Calculated properties

With PET-OMAD-S (machine-learned potential), we obtain for HfRhSiP (P4/nmm) a formation energy of -0.84 eV/atom.
Calculations on InGa5P3As3 (P3m1) with r2SCAN yield a formation energy of -0.45 eV/atom.
Calculations on Ba2Mn3As2O2 (I4/mmm) with r2SCAN (remark: not the ground state; doubtful: it includes the strain energy of another functional's geometry) yield a formation energy of -1.42 eV/atom.
Calculations on ZrN (zirconium nitride) (P63/mmc) (initially P63/mmc) with PBEsol yield a formation energy of -1.92 eV/atom. Measurements on ZrN (Fm-3m) find a formation enthalpy of -87 kcal/mol (298 K).
With PBEsol, we obtain for La2ScInO6 (Fm-3m) a formation energy of -2.88 eV/atom.
Calculations on SnSi5Ge6 (P-4m2) with r2SCAN yield a formation energy of 0.05 eV/atom.
With MACE-MPA-0 (machine-learned potential), we obtain for ZrC (R3m) a formation energy of -0.31 eV/atom. In the lab, ZrC (Fm-3m) shows a formation enthalpy of -48.5 kcal/mol (298 K).
Calculations on Ge4SnS3Te2 (I4mm) with r2SCAN+SOC (remark: doubtful: it includes the strain energy of another functional's geometry) yield a formation energy of -0.06 eV/atom.
Calculations on InGa2P2Bi (P3m1) with LDA yield a formation energy of -0.15 eV/atom.
Calculations on IrAg3N (Pm-3m) with PBE yield a formation energy of 1.01 eV/atom.
Calculations on IrRuCo2 (P4/mmm) with SCAN (remark: doubtful: it includes the strain energy of another functional's geometry) yield a formation energy of 0.14 eV/atom.
With MACE-MPA-0 (machine-learned potential), we obtain for NbZr2Ta5Si4 (Cmm2) a formation energy of -0.61 eV/atom.
Calculations on zinc-blende SiGe (F-43m) with PBEsol yield a formation energy of 0.03 eV/atom.
With PBEsol, we obtain for InCu3O2 (Cmme) a formation energy of -0.41 eV/atom.
With MACE-MPA-0 (machine-learned potential), we obtain for TaNiSi4 (R-3m) a formation energy of -0.22 eV/atom.
Calculations on HfGe (Cmcm) with PET-OMat-S (machine-learned potential) yield a formation energy of -0.49 eV/atom.